Sb-site-doped InSb (F-43m) with 4.5×10²⁰ C atoms per cm³ (3.12% of that sublattice), ordered neutral dopants, r2SCAN+rVV10 lattice parameters of the pristine host, spin-orbit coupling neglected by TASK on r²SCAN geometries (remark: not checked against measurements) → host-core-aligned shift of the valence band maximum (VBM) with doping 0.012 eV, retained spectral weight at the valence band maximum (VBM) 96 %, percentage contribution of carbon to the valence band maximum (VBM) 1.2 %, ΔE_CBM (doped minus undoped, host cores aligned) -0.239 eV, conduction-band-edge spectral weight after doping 85 %, atom-projected weight of C at the conduction band edge E_C 3.4 %
thermal ALD of Ru on Ru(0001) using Ru(CO)5 and CH3OH, doses: 10 Pa for 2 s then 100 Pa for 10 s, with 5 s purges by a mean-field microkinetic model on rev-vdW-DF2 (worse than guessing on published processes) (remark: this model missed its lab check; the model has no sink for the precursor's carbon, so any that stays limits growth; unlimited, CVD-like growth from an endless supply of gas, with solid C favoured) → net growth per cycle (GPC) of Ru at 100 °C 3.2 atoms/nm², net growth per cycle (GPC) of Ru at 200 °C 1400 atoms/nm², net growth per cycle (GPC) of Ru at 300 °C 83000 atoms/nm²
gaseous Al(OMe)2, name: dimethoxoaluminium by binary-encounter-Bethe (BEB) theory on G0W0 levels//ωB97X-D3(BJ) (remark: not checked against measurements) → electron collisional ionisation rate coefficient in a Maxwellian plasma with kT_e = 2 eV 4.1e-16 m³/s, electron collisional ionisation rate coefficient in a Maxwellian plasma with kT_e = 3 eV 2.9e-15 m³/s, electron collisional ionisation rate coefficient in a Maxwellian plasma with kT_e = 5 eV 1.8e-14 m³/s, electron collisional ionisation rate coefficient in a Maxwellian plasma with kT_e = 10 eV 8.8e-14 m³/s
amorphous form of InGaZnO4, Ga atom (bonded to 5 O; 3.56 Å from the defect) at an O vacancy holding one H (charge -1; as H on metal; the missing O was bonded to 2 In and 1 Zn; nearest metals In at 1.8 Å, In at 1.9 Å, Zn at 2.2 Å, Ga at 2.8 Å and Ga at 3.0 Å) by r²SCAN (remark: not checked against measurements; a learned potential made the glass; the structure isn't a minimum in HSE06; it may ionize in a larger cell; metals trap two of the electrons, and in HSE06 such forms are almost never as stable as charge +1; without the cell's charged background, about 0.2 eV higher per unit of positive charge; with the core hole its sign may differ) → Ga 1s binding energy shift in the initial-state approximation, relative to the Ga mean in the pristine film -0.28 eV, Ga 1s binding energy shift without final-state effects, relative to the same atom in the absence of the defect -0.03 eV
silver diffusion along the Σ5 (210)[001] symmetric tilt grain boundary in fcc rhodium by GGA-PBEsol (remark: the same calculation in r2SCAN missed its lab check) → diffusion barrier of the Ag_RhV_Rh pair along [001] 1.72 eV, diffusion barrier of the Ag_RhV_Rh pair along [1-20] 1.93 eV, migration activation energy E_m of interstitial(cy) Ag parallel to [001] 1.59 eV, migration activation energy E_m of interstitial(cy) Ag parallel to [1-20] 2.13 eV
hydroxylated α-Al2O3(0001), with 15.3 bridging OH per nm², band of the O-H stretch of OH bonded to two Al (the lower in wavenumber of 2 such; one mode per cell) at the reacting site before the step O-H* + SiPh(OMe)3 → O-SiPh(OMe)2* + MeOH, 1.4 nm² cell by rev-vdW-DF2 (remark: such values missed their lab check in r2SCAN+rVV10) → harm. freq. 3672 cm⁻¹
Ge(111):H (1 H per top Ge), etch step Cl2(g) → Cl (on a further Ge) + Cl (on a further Ge), with the surface's Ge-Ge and Ge-Ge parted, and Ge-H formed (the first reaction of Cl2 near the Ge-Ge back bond of (*Ge)GeCl3; once the site has reacted with 2 HCl), cell area 1.25 nm² by r²SCAN+rVV10 (remark: its k-points omit Γ, so the gap may be too wide) → slab valence band maximum (VBM) including surface states, relative to vacuum, before reaction -5.42 eV, position of the slab's lowest empty level prior to reaction, with the vacuum level set to zero -4.38 eV
gaseous Ga2(C2H6NO)2(Et)4 in the saturated vapor over solid Ga2(C2H6NO)2(Et)4 (C2H6NO has SMILES NCC[O-]), hypothetical P21/c molecular crystal with 2 formula units in the primitive cell, packing taken from the Al analog by PBE0-D4//rev-vdW-DF2 (remark: the same calculation in rev-vdW-DF2 missed its lab check on differences between like compounds; melting and decomposition are ignored; this method overstates metal-organics' vapor pressures, on average over tenfold; the molecule's bonding changes as it leaves the crystal) → molar fraction at a saturation vapour pressure of 1 Torr 0.94